Simulation summary

crystal, system, functional, remark, result
amorphous phase of In-Ga-Zn-O with 1:3:6 cation stoichiometry, "O atom (bonded to 4 Zn; 2.96 Å from the defect) at an O vacancy holding two H (charge 0; as two H on metals; the missing O was bonded to 1 Ga and 3 Zn; nearest metals Ga at 1.9 Å, Zn at 2.0 Å, Zn at 2.0 Å, Zn at 2.3 Å and Ga at 3.4 Å)", r²SCAN, not checked against measurements; a learned potential made the glass; with the core hole its sign may differ, initial-state contribution to the O 1s binding energy shift from the average over O atoms in the defect-free film 0.43 eV; initial-state chemical shift of the O 1s XPS binding energy from the same atom's defect-free value -0.25 eV
"initially bare Pt(111), after adsorbing 30.0 H per nm²", "removal of one surface atom as PtH3(g), 0.80 nm² cell", r²SCAN+rVV10, "not checked against measurements; a rebuilt layer, which a real surface needn't reach; an upper bound", "E_rem, lowest value among the sites found, any ligands sourced from the surface 3.94 eV"